{"formula": "asymmetric 46.4° grain boundary (12 -11 5)/(16 -3 -5) (Σ29) in fcc Cu", "xc": "r2SCAN + Landauer transport", "remark": "this method missed its lab check", "specific resistance (resistance × area) [fΩ m²]": 0.180, "R̄ (incident from (12 -11 5) grain) [%]": 17.4, "R̄ (incident from (16 -3 -5) grain) [%]": 16.7, "Landauer G/A [×10¹⁵ S/m²]": 0.9458}
{"formula": "6.9 B atoms per nm² between two CsCl-type NiAl(110) crystals", "case": "listed from the bottom up, close-packed rows parallel", "xc": "r2SCAN + Landauer transport", "remark": "this method missed its lab check on sharp joins of pure metals; an idealized interface; a lower structure may exist", "specific resistance (resistance × area) [fΩ m²]": 0.682, "average electron reflection coefficient [%]": 41.2, "Landauer G/A [×10¹⁵ S/m²]": 0.6039}
{"formula": "the bcc Mo(110) / 3.6 Cl atoms per nm² / bcc Mo(110) junction", "case": "listed from the bottom up, close-packed rows parallel", "xc": "r2SCAN + Landauer transport", "remark": "this method missed its lab check on sharp joins of pure metals; an idealized interface", "specific resistance (resistance × area) [fΩ m²]": 0.645, "average electron reflection coefficient [%]": 42.7, "Landauer G/A [×10¹⁵ S/m²]": 0.6629}
{"formula": "Σ43 (761)[-111] symmetric tilt grain boundary in bcc W", "xc": "PBEsol + Landauer transport", "remark": "the same calculation in r2SCAN missed its lab check", "specific resistance (resistance × area) [fΩ m²]": 0.949, "average electron reflection coefficient [%]": 46.0, "Landauer G/A [×10¹⁵ S/m²]": 0.4843}
{"formula": "the Σ9 (11 11 -1)/(-1-11)[1-10] asymmetric tilt grain boundary in fcc Ir", "xc": "PBEsol + spin-orbit coupling + Landauer transport", "remark": "the same calculation in r2SCAN missed its lab check", "specific resistance (resistance × area) [fΩ m²]": 0.621, "R̄ (incident from (11 11 -1) grain) [%]": 55.0, "R̄ (incident from (-1-11) grain) [%]": 52.3, "Landauer G/A [×10¹⁵ S/m²]": 0.8640}
{"formula": "the Σ3 (44-5)/(-2-27)[1-10] asymmetric tilt grain boundary in fcc Al", "xc": "LAK + Landauer transport", "remark": "the same calculation in r2SCAN missed its lab check", "specific resistance (resistance × area) [fΩ m²]": 0.259, "R̄ (incident from (44-5) grain) [%]": 25.2, "R̄ (incident from (-2-27) grain) [%]": 27.8, "Landauer G/A [×10¹⁵ S/m²]": 1.023}
{"formula": "Σ33 (225)[1-10] symmetric tilt grain boundary in CsCl-type IrAl", "xc": "PBEsol + Landauer transport", "remark": "the same calculation in r2SCAN missed its lab check on pure metals' clean boundaries; may not be converged", "specific resistance (resistance × area) [fΩ m²]": 8.66, "average electron reflection coefficient [%]": 74.0, "Landauer G/A [×10¹⁵ S/m²]": 0.08547}
{"formula": "(43-71) TB in hcp-Ru", "xc": "LAK + Landauer transport", "remark": "the same calculation in r2SCAN missed its lab check", "specific resistance (resistance × area) [fΩ m²]": 0.406, "average electron reflection coefficient [%]": 37.7, "Landauer G/A [×10¹⁵ S/m²]": 0.9282}
{"formula": "fcc Rh(111)/Rh(111) interface with 12.4 × 10¹⁴ Si atoms/cm² between the two sides", "case": "listed from the bottom up, close-packed rows parallel, the two leads twinned", "xc": "r2SCAN + Landauer transport", "remark": "this method missed its lab check on sharp joins of pure metals; an idealized interface; it has moments that may be an artifact; a lower structure may exist", "specific resistance (resistance × area) [fΩ m²]": 0.706, "average electron reflection coefficient [%]": 60.5, "Landauer G/A [×10¹⁵ S/m²]": 0.8572}